Computed values

We ran DD-PBE0 on HSE06 geometries on a Pt dopant on a Ga site in zincblende GaAs (charge -2, spin 1/2, about Cs symmetry, nucleus: As with 4 Ga at 2.45 to 2.48 Å, 6.26 Å from the atom with the most spin, mean of 2 alike) (remark: the isotropic part lacks core polarization) and found that its A_iso(⁷⁵As) is 48.1 MHz and its b(⁷⁵As) (anisotropic hf term, A∥ = a + 2b) is 8.94 MHz.